Simulation summary

indium zinc oxide (amorphous, 1 In per 5 Zn), Zn atom (bonded to 4 O; 3.68 Å from the defect) at interstitial H (charge -1; as H on metal; nearest metals In at 1.8 Å, Zn at 2.7 Å, In at 2.8 Å, Zn at 2.9 Å and Zn at 2.9 Å)
functional: LAK on r2SCAN geometries
remark: such values missed their lab check; a learned potential made the glass; usually not the lowest form at this charge; includes a lasting rearrangement of the glass; the sign means little, as η is near 1
zinc-67 quadrupolar coupling C_Q: 7.2 MHz

gallium zinc oxide (amorphous, 1 Ga per 5 Zn), Zn atom (bonded to 5 O; 2.36 Å from the defect) at an O vacancy holding two H (charge +2; as one H on metal and a hydroxyl; the missing O was bonded to 4 Zn; nearest metals Zn at 1.9 Å, Zn at 1.9 Å, Zn at 2.3 Å, Zn at 2.9 Å and Zn at 3.1 Å)
functional: HSE06 on r2SCAN geometries
remark: such values missed their lab check; a learned potential made the glass
zinc-67 quadrupolar coupling C_Q: -37.4 MHz

gallium zinc oxide (amorphous, 1 Ga per 1 Zn), Zn atom (bonded to 4 O; 3.03 Å from the defect) at interstitial H (charge -1; as a hydroxyl; nearest metals Zn at 2.4 Å, Zn at 2.5 Å, Ga at 2.6 Å, Ga at 2.8 Å and Zn at 3.0 Å)
functional: HSE06 on r2SCAN geometries
remark: such values missed their lab check; a learned potential made the glass; metals trap two of the electrons; includes a lasting rearrangement of the glass
zinc-67 quadrupolar coupling C_Q: 28.5 MHz